{"compound": "Sr2CaMgF8", "space_group": "I4/mmm", "method": "DFT (LDA)", "enthalpy of formation [eV per atom]": -4.13}